[PBE] AlGaP₂ (R3m): lattice constant a = 3.897 Å, lattice constant c = 19.04 Å, density = 3.156 g/cm³, mean distance to the nearest neighbour = 2.382 Å, mean distance from Ga to its 4 nearest neighbours = 2.388 Å
[PBE] GeSiTaTi (Cm): density of states within about 0.2 eV of the Fermi level = 0.494 states/eV per atom, mean Fermi velocity = 4.451 10⁵ m/s
[PBE] FeW3 (Fm-3m): net moment = 0.47 μB per atom
[HSE06@PBE] MgZnCd8Se10 (Pm): theoretical band gap = 1.42 eV
[PBE+D3(BJ)] HfSeTe (P3m1): volume = 26.6 Å³ per atom
[PBEsol] AlAsGaN(112̄0) (P3m1), t_film = 5.4 Å: electron affinity = 4.71 eV
[GFN1-xTB (tight binding)] CGeSi₂ (P4̄m2), aluminum-on-silicon substitution (next to 4 C), dopant: Al, 25%: density of states within about 0.4 eV of the Fermi level = 0.222 states/eV per atom
[PBE] As₂Ga₃Sb (P3m1), tin-on-antimony substitution (site 1 of 2), 1/6 substitution (remark: doubtful): net spin moment of the cell = 0.361 μB, largest spin moment on one atom = 0.029 μB